Task: estimate the r2SCAN meta-GGA result for triclinic Cu4O(AsO4)2.
Answer: largest atomic moment 0.66 μB, magnetisation 0.00 T and lead of parallel spins over the best other order -20 meV per magnetic atom

Task: estimate the r2SCAN meta-GGA result for C1 Ga2 Mn6 (P4/mmm, #123).
Answer: net moment 0.6 μB/atom

Task: estimate the r2SCAN meta-GGA result for Ga2 Ge1 O5 (Cmcm, #63).
Answer: shear modulus 81 GPa and Young's modulus 215 GPa

Q: What does r2SCAN+rVV10 give for the Ba2 Ir3 O8(100) surface (C2/m, #12)?
A: The work function is 1.5 eV.

Task: estimate the r2SCAN meta-GGA result for Be4 K1 P3 (P4/mmm, #123).
Answer: net moment 0.0 μB/atom

Task: estimate the r2SCAN meta-GGA result for Nb1 Te5 (Cmcm, #63).
Answer: volume 34 Å³/atom

Q: What does r2SCAN meta-GGA give for the palmierite-type barium orthovanadate(0001) surface?
A: The ionization energy is 4.7 eV.

Task: estimate the r2SCAN meta-GGA result for the (112) surface of SrBe8Cd7Sn16P32 (P-4) (remark: may be polar).
Answer: surface energy 0.8 J/m2

Q: What does r2SCAN meta-GGA give for the Ag8 Ga8 S8 Se7 Te1(2-10) surface (P1, #1)?
A: The surface energy is 0.4 J/m2.

Task: estimate the r2SCAN+D4 result for Ho1 Sb1 Te3 (R-3m, #166).
Answer: energy of formation -0.9 eV/atom

Q: What does HSE06+D3 give for Ba2 N5 W2 (C2/m, #12)?
A: The volume is 16 Å³/atom.

Q: What does r2SCAN meta-GGA give for VNi2Ir (I4/mmm)?
A: The bulk modulus is 259 GPa.

Task: estimate the DD-RSH-CAM with spin-orbit coupling result for AgCd2AlO4 (Pmn21).
Answer: theoretical excess of the least direct gap over the band gap by DD-RSH-CAM 0.29 eV

Task: estimate the r2SCAN meta-GGA result for Ba6RhAu3 (P21/c).
Answer: energy of formation -0.5 eV/atom

Task: estimate the r2SCAN meta-GGA result for the Au1 Te2 Y1(001) surface (P-421m, #113).
Answer: ionization energy 5.0 eV

Task: estimate the r2SCAN meta-GGA result for the (0001) surface of InHf4N3 (P63/mmc).
Answer: surface energy 1.9 J/m2